{"compound": "silicon-I", "system": "cobalt interstitial (Co_{i}), charge state +1, 2 unpaired electrons, free-carrier scattering neglected, defect concentration 1 × 10²⁰ cm⁻³, T = 300 K, RTA", "method": "HSE06 (partly with r²SCAN force constants) + T-matrix and Boltzmann transport", "remark": "the same calculation in r2SCAN missed its lab check on dopants that give free carriers; leaves out scattering by the defect's spin or reorientation", "phonon frequency (below which 50% of the heat is carried) [THz]": 1.7, "phonon mean free path (below which 50% of the heat is carried) [nm]": 1400}
{"compound": "wurtzite-structure Zn0.67Mg0.33O with 2.08% cation-site occupancy by cerium and 2.08% charge-compensating metal-site vacancies", "system": "stress-free, one Zn30Mg16CeO48 SQS, homogeneous ferroelectric reversal along the path through the layered-hexagonal nonpolar reference", "method": "HSE06 on r²SCAN+rVV10 geometries", "calculated band gap (at the transition state) [eV]": 3.21}